Simulation summary

crystal; case; functional; remark; lowest resonant phonon-scattering frequency, sharp or broad, from the scattering phase shifts [THz]
4H-CSi; Si-site Fe, 4H polytype, hexagonal (h) Si site, neutral; HSE06 (partly with r2SCAN force constants) + T-matrix; "not checked against measurements; from a small supercell, whose images affect the defect strongly"; 7.6